DFT results

1. TaNb11Si11B (space group Amm2): PBEsol density 7.12 g/cm³, energy relative to competing phases 93 meV/atom, D(E_F) 0.51 per eV per atom
2. Zr5InB8Bi (space group P3m1): r2SCAN+rVV10 elastic shear modulus 99 GPa, E-modulus 236 GPa
3. Li3Cu(SO4)2·2H2O (space group P1): r2SCAN elastic shear modulus 17 GPa, E-modulus 43 GPa
4. Ba2Mg2Zn2B3As4N3 (space group P-1): r2SCAN total magnetic moment per atom 0.00 Bohr magnetons per atom
5. Sc2TaGaC2 (space group P63/mmc): r2SCAN V/N 14.6 Å³ per atom
6. Ge3Te2O12 (space group P21/c), (10-1) surface: r2SCAN ionization energy 7.25 eV
7. In5As4P (space group I-4): HSE06 calculated E_g 0.55 eV
8. La3YIr2 (space group R-3m): r2SCAN V/N 31.4 Å³ per atom
9. antiperovskite Ni3ZnC: r2SCAN+rVV10 K_0 220 GPa
10. InSiSe3 (space group R-3): r2SCAN+rVV10 V/N 25.0 Å³ per atom
11. MgZn5O6 (space group Pmn21): HSE06 total magnetic moment per atom 0.00 Bohr magnetons per atom
12. Co2Au4Al2Si (space group I4/mmm): r2SCAN density 12.82 g/cm³, energy relative to competing phases 56 meV/atom, cohesive energy (E_coh) 4.18 eV/atom, D(E_F) 0.25 per eV per atom